Calculated properties

(10-10)-oriented PtIrBa<sub>6</sub> surface (R-3), 11.0 Å thick; DFT-PBEsol; specific surface energy: 0.36 J/m2
In<sub>2</sub>Si<sub>2</sub>P<sub>3</sub>Br<sub>3</sub>, 2D sheet; DFT-HSE06; computed largest gap near E<sub>F</sub>: 2.464 eV; computed electronic gap between occupied and empty levels: 2.464 eV
PtSSe (Pm), 2D sheet, 1L; DFT-PBEsol (remark: doubtful: it includes the strain energy of another functional's geometry); heat of formation: -0.39 eV per atom
Ga<sub>5</sub>InPAs<sub>5</sub> (P2), gallium-site cadmium (site 2 of 3), 1 of 10 replaced; PET-OMat-S (machine-learned potential); energy of substitution: 0.85 eV